Computed values

NbMoSe3Te in P3m1
functional: optB88-vdW
volume: 23.6 Å³ per atom